DFT results

tetragonal NbRu₅Ge₄ (space group P4/mmm), on the lattice of NbRu5Si4 by r2SCAN+SOC -> density of states within about 0.2 eV of the Fermi level 0.363 states/eV per atom
tetragonal Ca₂Au₄AgSn₃ (space group P4̄m2) by r2SCAN-L -> density of states within about 0.2 eV of the Fermi level 0.432 states/eV per atom
tetragonal MoZn (space group I4/mmm), +2% biaxial strain in the (100) plane, other dimensions held by r2SCAN+rVV10 -> density of states within about 0.2 eV of the Fermi level 0.344 states/eV per atom, energy relative to the unstrained cell 14.61 meV/atom, mean in-plane stress, positive in tension 7.537 GPa
tetragonal Zr₂IrNi₃Si₄ (space group P4̄m2), -0.5% biaxial strain in the (001) plane by MN15-L -> density of states within about 0.2 eV of the Fermi level 0.387 states/eV per atom
1T-niobium diselenide, -1.2% uniaxial strain along [1-100] by LDA -> density of states within about 0.2 eV of the Fermi level 0.595 states/eV per atom, mean Fermi velocity 4.595 10⁵ m/s
tetragonal Ca₂VO₄ (space group I4/mmm) by WC -> density of states within about 0.2 eV of the Fermi level 0.295 states/eV per atom, spin polarisation near the Fermi level 83.24 %, largest spin moment on one atom 0.704 μB
tetragonal Pd₅PbP (space group P4/mmm) by WC -> density of states within about 0.2 eV of the Fermi level 0.405 states/eV per atom
tetragonal Hf₄Fe₃Rh (space group P4/mmm) by TASK -> density of states within about 0.2 eV of the Fermi level 0.632 states/eV per atom, largest spin moment on one atom 2.228 μB